DFT results

r²SCAN gives a (100)-oriented Y3AsS2 surface (Immm) (d_slab = 7.9 Å) an average nearest-neighbour interatomic distance of 2.722 Å, a film thickness measured between the outermost atomic centers of 6.396 Å and a shortest interatomic distance of 2.620 Å. HSE06 gives Mg2CuPt11Ga2 (Cm) (small pair separation) (remark: doubtful: it includes the strain energy of another functional's geometry) a defect pairing energy (negative when pairing is favourable) of -0.223 eV.